Calculated properties

With MACE-MPA-0+D3(BJ) (machine-learned potential), we obtain for In4S2SeTe (P3m1, no. 156) a c44 of 6.11 GPa.

With HSE, we obtain for a freestanding sheet of Hf2S3Se3Ti (+1% biaxial strain in its plane) (remark: doubtful) an ionisation energy of 6.23 eV.